Q: What does r2SCAN+rVV10 give for a free-standing rock-salt (Fm-3m) MgO(110) slab with 10 cation layers ((2×2) surface cell of 50 Å², 1 H2O adsorbed per side) (remark: not checked against measurements)?
A: The effective coordination number in cation layer 1 from the surface, averaged over both faces is 4.2, the effective coordination number in cation layer 2 from the surface, averaged over both faces is 5.9, the effective coordination number in cation layer 3 from the surface, averaged over both faces is 6.0, the effective coordination number in cation layer 4 from the surface, averaged over both faces is 6.0 and the effective coordination number in cation layer 5 from the surface, averaged over both faces is 6.0.

Task: estimate the r²SCAN result for the 13 O atoms (those within 4 Å of the defect) at an O vacancy holding one H (charge +1; as H on metal; the missing O was bonded to 1 In, 2 Ga and 1 Zn; nearest metals Ga at 1.8 Å, Zn at 2.0 Å, Ga at 2.3 Å, In at 2.6 Å and In at 3.3 Å) in amorphous oxide with a metal composition of In:Ga:Zn = 2:1:3 (remark: not checked against measurements; a learned potential made the glass; without the cell's charged background, about 0.2 eV higher per unit of positive charge).
Answer: initial-state ⟨EB(defect) − EB(no defect)⟩ for the O 1s level of the same atoms 0.01 eV

Task: estimate the B2GP-PLYP-D3(BJ)//ωB97X-D3(BJ) result for the gas-phase ion-pair dissociation e⁻ + ZnFI → ZnI⁺ + F⁻ + e⁻ (remark: not checked against measurements).
Answer: 0 K thermochemical threshold energy 9.97 eV

Q: What does transition-state theory on rev-vdW-DF2//r2SCAN+rVV10 give for the reaction Hf(MeCp)2Me2 → Hf(MeCp)2Me* + Me* (Hf(MeCp)2Me2 = dimethylbis(methylcyclopentadienyl)hafnium) on amorphous Al2O3 with 7.2 OH per 100 Å² of surface (A = 2.22 nm², P = 10 Pa) (remark: this method missed its lab check on sticking probabilities; a lower path may exist; includes a surface proton's move; one patch of a glass that a learned potential made; the slab has a lower form; with estimated vibrations)?
A: The log10 of the rate constant from the adsorbed state in s⁻¹ at 250 °C is 0.8.

Q: What does optB88-vdW//rev-vdW-DF2 give for *HCO → *CH + *O on the Al/Co-terminated CoAl(110) facet (remark: not checked against measurements)?
A: The reaction energy for separately adsorbed reactants and products is -0.81 eV.

Task: estimate the optB88-vdW//rev-vdW-DF2 result for SiBr4 adsorbed on Si-terminated hexagonal MoSi2(10-11) (remark: the same calculation in rev-vdW-DF2 missed its lab check on binding energies).
Answer: adsorption Gibbs free energy ΔG_ads(T, p) at T = 200 °C and p = 10 Pa, harmonic approximation 0.62 eV, adsorption Gibbs free energy ΔG_ads(T, p) at T = 300 °C and p = 10 Pa, harmonic approximation 0.87 eV and adsorption Gibbs free energy ΔG_ads(T, p) at T = 400 °C and p = 10 Pa, harmonic approximation 1.12 eV

Task: estimate the r²SCAN result for an In atom (neighbours O at 2.09, 2.11, 2.24, 2.34 and 2.49 Å; nearest metal Zn at 2.94 Å; 1.93 Å from the defect) with the most spin in its sphere at an O vacancy (charge +1; the missing O was bonded to 1 In, 1 Ga and 1 Zn; nearest metals In at 1.9 Å, Zn at 2.2 Å, Ga at 2.8 Å, Zn at 3.1 Å and Zn at 3.3 Å) in amorphous oxide with a metal composition of In:Ga:Zn = 1:1:4 (remark: a learned potential made the glass; it may ionize in a larger cell; this form is never the stable one in HSE06).
Answer: integrated s spin density within the atom's PAW sphere 0.123 electrons, α minus β p-electron population in the atom's PAW sphere 0.052 electrons and d-projected spin population within the atomic PAW sphere 0.004 electrons

Task: estimate the optB88-vdW//r2SCAN+rVV10 result for the reaction O-[C4H12NSi]* + Hf(NMe2)4 → O-Hf(NMe2)3* + [C4H12NSi]NMe2* (Hf(NMe2)4 = tetrakis(dimethylamido)hafnium) at a full inhibitor layer of bis(dimethylamino)dimethylsilane (bound by SiMe2(NMe2)2 + H* → SiC4H12N* + C2H7N; 2.0 per nm²), less one molecule per cell, on amorphous TiO2 with 4.1 OH per nm² (1.46 nm² cell) (remark: not checked against measurements; one patch of a glass that a learned potential made).
Answer: adsorbed-product state energy with respect to the isolated reactants -1.54 eV

Task: estimate the rev-vdW-DF2 result for an adlayer of PF3 on Al/Ru-terminated RuAl(110) (1.01 nm² cell) (remark: not checked against measurements).
Answer: average adsorption energy per adsorbate at a coverage of 1.0 nm⁻² (negative if bound) -2.05 eV, average adsorption energy per adsorbate at a coverage of 2.0 nm⁻² (negative if bound) -2.09 eV, average adsorption energy per adsorbate at a coverage of 3.0 nm⁻² (negative if bound) -2.10 eV, average adsorption energy per adsorbate at a coverage of 3.9 nm⁻² (negative if bound) -2.08 eV, average adsorption energy per adsorbate at a coverage of 4.9 nm⁻² (negative if bound) -1.95 eV and average adsorption energy per adsorbate at a coverage of 5.9 nm⁻² (negative if bound) -1.70 eV

Q: What does LAK on r2SCAN geometries give for a Ga atom (bonded to 4 O; to 5 O without the defect; 2.18 Å from the defect) at an O vacancy holding two H (charge +2; as one H on metal and a hydroxyl; the missing O was bonded to 1 In, 1 Ga and 2 Zn; nearest metals Zn at 1.8 Å, Zn at 2.0 Å, Ga at 2.2 Å, In at 2.9 Å and Zn at 3.3 Å) in amorphous oxide with a metal composition of In:Ga:Zn = 2:1:2 (remark: such values missed their lab check; a learned potential made the glass)?
A: The C_Q (e²qQ/h) of ⁷¹Ga is 45.6 MHz.

Task: estimate the rev-vdW-DF2 result for an ordered monolayer of the phosphonic acid C18H39O3P (R-PO(OH)2 → RPO3H* + H*, R = octadecyl, H* on a surface anion) on bare wurtzite ZnO(10-10) (3.98 molecules/nm², 2 per cell) (remark: this kind of calculation missed its lab check; a proton has passed between the heads, so the equation gives their average form).
Answer: z_max(molecules) − z_max(uncoated surface), excluding H atoms 19.2 Å

Task: estimate the HSE06 result for B_P in cubic gallium monophosphide.
Answer: closest boron–gallium distance, charge state 0 2.07 Å, off-center displacement of B (charge state 0) 0.09 Å, closest boron–gallium distance, charge state -1 2.08 Å, off-center displacement of B (charge state -1) 0.05 Å, closest boron–gallium distance, charge state -2 2.07 Å and off-center displacement of B (charge state -2) 0.03 Å

Q: What does r2SCAN on HSE06 geometries give for interstitial Mo in monoclinic HfO2 (P21/c) (charge -3, spin 1/2, about C1 symmetry, nucleus: O with 4 Hf at 2.17 to 2.28 Å and 1 Mo at 2.23 Å, 2.23 Å from the atom with the most spin) (remark: this charge is never the stable one)?
A: The ¹⁷O quadrupolar coupling constant CQ is -1.42 MHz and the net spin within the atom's Voronoi cell is 0.029 electrons.

Q: What does r2SCAN on r2SCAN+rVV10 geometries give for C in place of N at the 180° domain wall on (10-10) in wurtzite AlN (the zigzag inversion boundary IDB*, charge -1, one defect per 185 Å² of wall) (remark: not checked against measurements; uncorrected for its images' field, which can attract the wall)?
A: The binding energy between defect and domain wall, Eb > 0 for attraction is 0.033 eV and the abs(ΔE) between the two domains is 0.000 eV.

Task: estimate the r2SCAN+rVV10 result for the removal of one surface atom as InCl3(g) on initially clean InP(110) after adsorption of 4.1 Cl atoms per nm² (lateral cell area of 1.47 nm²) (remark: not checked against measurements; a rebuilt layer, which a real surface needn't reach; an upper bound).
Answer: minimum removal energy over the sites sampled, any ligands coming from the surface 4.29 eV

Q: What does r2SCAN on r2SCAN+rVV10 geometries give for 2H-WSe2 (P63/mmc) with a substitutional Nb_W density of 6.7×10²⁰ cm⁻³ (4.17% of the W sublattice) (layered bulk, neutral dopants in a periodic supercell, undoped r2SCAN+rVV10 lattice parameters, without SOC) (remark: not checked against measurements)?
A: The relative band velocity at EF (doped/undoped, with the dopant-array band-folding correction) is 0.96, the retained spectral weight (unfolded band, Fermi surface) is 86 %, the site-projected band weight on Nb (Fermi surface) is 6.7 % and the fraction of the band on the replaced host atom prior to doping, at the Fermi surface is 3.1 %.

Task: estimate the PBEsol + Landauer transport result for Ru segregated to the Σ11 (113)[1-10] symmetric tilt GB in face-centred cubic Ir (replacing Ir, 8.16 solute atoms per nm²) (remark: the same calculation in r2SCAN missed its lab check on pure metals' clean boundaries; the solute hardly binds there; the solute's site lies off the boundary plane; may not be converged).
Answer: additional specific resistance due to the solute 0.048 fΩ m², area-normalized resistance 0.327 fΩ m², mean reflection coefficient for electrons 40.1 % and Landauer conductance per unit cross-sectional area 1.227 ×10¹⁵ S/m²

Q: What does optB88-vdW//rev-vdW-DF2 give for CO on the (111) surface of rhodium (remark: the same calculation in rev-vdW-DF2 missed its lab check)?
A: The energy of adsorption (negative = exothermic) is -2.00 eV and the formation energy relative to CH4(g), H2O(g) and H2(g) is 0.63 eV.

Q: What does r2SCAN+rVV10 give for wurtzite-type GaN with lanthanum substituted on 8.33% of the cation sites ((0001) film, -2% epitaxial strain, one Ga44La4N48 SQS supercell, single-domain state)?
A: The clamped-ion piezoelectric constant e33 is -1.01 C/m2, the internal-strain part of the piezoelectric stress constant e33 is 1.67 C/m2 and the clamped-ion elastic stiffness constant c33 is 440 GPa.

Q: What does rev-vdW-DF2 give for Al(CH3CH(CH2)CH3)Cl2(ads) on RhAl(110) terminated by a mixed Al/Rh layer (remark: this method missed its lab check on binding energies)?
A: The adsorption Gibbs free energy ΔG_ads(T, p) at T = 200 °C and p = 10 Pa, harmonic approximation is -0.66 eV, the adsorption Gibbs free energy ΔG_ads(T, p) at T = 300 °C and p = 10 Pa, harmonic approximation is -0.38 eV and the adsorption Gibbs free energy ΔG_ads(T, p) at T = 400 °C and p = 10 Pa, harmonic approximation is -0.10 eV.

Q: What does rev-vdW-DF2 give for the reaction Ru(dmbd)* → Ru(CH3C(CH2)C(CH2)CH2)* + H* on Ru(10-15) (dmbd: 2,3-dimethylbutadiene) (remark: this method puts whole depositions too far uphill)?
A: The reaction energy for separately adsorbed reactants and products is -0.60 eV.

Task: estimate the rev-vdW-DF2 result for rhombohedral NiF3 (nickel(III) fluoride) (R-3, no. 148) (remark: open d shells are described poorly without a U).
Answer: highest phonon wavenumber, LO-TO splitting not included 566 cm^-1, zero-point energy 0.058 eV atom⁻¹ and molar vibrational entropy at 298 K (per mole of formula units) 80.7 J/(mol K)

Task: estimate the r2SCAN+rVV10 result for benzotriazole adsorbed on Si(111), with one H on each top Si atom (coverage 0.87 per nm², intact).
Answer: q_ads (Bader, net) 0.00 e and vacuum energy level shift on adsorption 0.07 eV

Task: estimate the ωB97M-V//ωB97X-D3(BJ) result for an intermediate of the gas-phase ligand exchange Ir(acac)(cod) + BH3 → IrH(cod) + BH2OC(CH3)(CHC(CH3)(O)) (singlet, with both the old and the new bonds; acac: acetylacetonate, cod: 1,5-cyclooctadiene) (remark: not checked against measurements).
Answer: ΔH(298 K) relative to separated reactants -87.5 kJ/mol